First-principles data

Crystal; Symmetry; System; Method; Result
Zr0.514Hf0.486S2; P-3m1; chemically disordered alloy; r2SCAN+rVV10; "average nearest-neighbor distance d(Hf–S) 2.54 Å; average nearest-neighbor distance d(Zr–S) 2.56 Å"
Y0.476Mg0.524NiSb; F-43m; random alloy; r2SCAN; "average nearest-neighbor distance d(Y–Ni) 2.72 Å; average nearest-neighbor distance d(Mg–Ni) 2.66 Å"
Au0.25Nb0.75; Im-3m; chemically disordered alloy; r2SCAN; "average Nb–Nb nearest-neighbor distance 2.84 Å; average nearest-neighbor distance d(Nb–Au) 2.87 Å; average Au–Au nearest-neighbor distance 2.90 Å"
LaSc0.75Pd0.25O3; Pnma; random alloy; r2SCAN; "average nearest-neighbor distance d(Sc–O) 2.10 Å; average nearest-neighbor distance d(Pd–O) 2.10 Å"
CuAlS1.786Se0.214; I-42d; random alloy; r2SCAN; "average nearest-neighbor distance d(Cu–S) 2.31 Å; average nearest-neighbor distance d(Cu–Se) 2.43 Å; average nearest-neighbor distance d(Al–S) 2.27 Å; average nearest-neighbor distance d(Al–Se) 2.37 Å"
La0.75Fe0.25Pd3; Pm-3m; chemically disordered alloy; r2SCAN; "average nearest-neighbor distance d(Fe–Pd) 2.81 Å; average nearest-neighbor distance d(La–Pd) 2.95 Å"
Ni0.5Co0.5TiO3; R-3; random alloy; r2SCAN+U; "average nearest-neighbor distance d(Ni–O) 2.08 Å; average nearest-neighbor distance d(Co–O) 2.11 Å"
Ta2V0.5Ni0.5O6; P42/mnm; random alloy; r2SCAN+U; "average nearest-neighbor distance d(V–O) 2.12 Å; average nearest-neighbor distance d(Ni–O) 2.09 Å"
AgIn0.267Ga0.733O2; R-3m; chemically disordered alloy; r2SCAN; "average nearest-neighbor distance d(Ga–O) 2.01 Å; average nearest-neighbor distance d(In–O) 2.15 Å"
BaZr0.25Mo0.75O3; P4/mmm; chemically disordered alloy; r2SCAN+U; "average nearest-neighbor distance d(Mo–O) 2.05 Å; average nearest-neighbor distance d(Zr–O) 2.09 Å"
CuAlTeSe; I-42d; chemically disordered alloy; r2SCAN+rVV10; "average nearest-neighbor distance d(Cu–Te) 2.55 Å; average nearest-neighbor distance d(Cu–Se) 2.43 Å; average nearest-neighbor distance d(Al–Te) 2.61 Å; average nearest-neighbor distance d(Al–Se) 2.43 Å"
Hf0.114Zr0.886S2; P-3m1; random alloy; r2SCAN+rVV10; "average nearest-neighbor distance d(Hf–S) 2.54 Å; average nearest-neighbor distance d(Zr–S) 2.57 Å"
Ir0.125Ti0.875O2; Pbca; chemically disordered alloy; r2SCAN; "average nearest-neighbor distance d(Ti–O) 1.96 Å; average nearest-neighbor distance d(Ir–O) 1.99 Å"
Sr2V0.25Ti0.75O4; I4/mmm; chemically disordered alloy; r2SCAN+U; "average nearest-neighbor distance d(V–O) 1.93 Å; average nearest-neighbor distance d(Ti–O) 1.96 Å"
Ru0.067Hg0.933S; F-43m; chemically disordered alloy; r2SCAN+rVV10; "average nearest-neighbor distance d(Hg–S) 2.56 Å; average nearest-neighbor distance d(Ru–S) 2.25 Å"
Nb5Ge1.5Ga1.5; I4/mcm; chemically disordered alloy; r2SCAN; "average nearest-neighbor distance d(Nb–Ge) 2.78 Å; average nearest-neighbor distance d(Nb–Ga) 2.79 Å; average Ge–Ge nearest-neighbor distance 2.61 Å; average nearest-neighbor distance d(Ge–Ga) 2.54 Å; average Ga–Ga nearest-neighbor distance 2.50 Å"
Ga0.756In0.244As; F-43m; chemically disordered alloy; r2SCAN+rVV10; "average nearest-neighbor distance d(In–As) 2.60 Å; average nearest-neighbor distance d(Ga–As) 2.46 Å"
Gd1.5La0.5CuO4; I4/mmm; random alloy; r2SCAN; "average nearest-neighbor distance d(Gd–O) 2.28 Å; average nearest-neighbor distance d(La–O) 2.37 Å"
Mo0.25Ga0.75P; F-43m; chemically disordered alloy; r2SCAN; "average nearest-neighbor distance d(Ga–P) 2.36 Å; average nearest-neighbor distance d(Mo–P) 2.42 Å"
Sc0.5Mn0.5Ni; Pm-3m; chemically disordered alloy; r2SCAN; "average nearest-neighbor distance d(Mn–Ni) 2.59 Å; average nearest-neighbor distance d(Sc–Ni) 2.66 Å"
Y0.1Sc0.9VO4; I41/a; random alloy; r2SCAN; "average nearest-neighbor distance d(Y–O) 2.33 Å; average nearest-neighbor distance d(Sc–O) 2.23 Å"
CdS0.114Se0.886; F-43m; chemically disordered alloy; r2SCAN+rVV10; "average nearest-neighbor distance d(Cd–Se) 2.64 Å; average nearest-neighbor distance d(Cd–S) 2.55 Å"
GdNb0.5Ta0.5O4; C2/c; chemically disordered alloy; r2SCAN; "average nearest-neighbor distance d(Ta–O) 1.90 Å; average nearest-neighbor distance d(Nb–O) 1.89 Å"
Ga0.491Al0.509As; F-43m; random alloy; r2SCAN; "average nearest-neighbor distance d(Ga–As) 2.46 Å; average nearest-neighbor distance d(Al–As) 2.46 Å"
Rh0.254Ni0.746; Fm-3m; chemically disordered alloy; r2SCAN; "average Ni–Ni nearest-neighbor distance 2.52 Å; average nearest-neighbor distance d(Ni–Rh) 2.55 Å; average Rh–Rh nearest-neighbor distance 2.61 Å"
Ho0.75Ta0.25B2; P6/mmm; chemically disordered alloy; r2SCAN; "average nearest-neighbor distance d(Ta–B) 2.57 Å; average nearest-neighbor distance d(Ho–B) 2.63 Å"
MnNi0.5Co0.5Si; Pnma; chemically disordered alloy; r2SCAN; "average nearest-neighbor distance d(Co–Si) 2.25 Å; average nearest-neighbor distance d(Ni–Si) 2.26 Å"
B0.923Ga0.077N; F-43m; random alloy; r2SCAN; "average nearest-neighbor distance d(B–N) 1.58 Å; average nearest-neighbor distance d(Ga–N) 1.81 Å"
Mg0.25Ni0.75TiO3; R-3; chemically disordered alloy; r2SCAN+U; "average nearest-neighbor distance d(Ni–O) 2.08 Å; average nearest-neighbor distance d(Mg–O) 2.09 Å"
LuRh0.25Ni0.75O3; Pnma; chemically disordered alloy; r2SCAN+U; "average nearest-neighbor distance d(Ni–O) 1.99 Å; average nearest-neighbor distance d(Rh–O) 1.99 Å"
LuMn0.75Ni0.25O3; P21/c; chemically disordered alloy; r2SCAN+U; "average nearest-neighbor distance d(Ni–O) 2.05 Å; average nearest-neighbor distance d(Mn–O) 1.98 Å"
AgSc0.267Al0.733O2; R-3m; chemically disordered alloy; r2SCAN; "average nearest-neighbor distance d(Al–O) 1.93 Å; average nearest-neighbor distance d(Sc–O) 2.09 Å"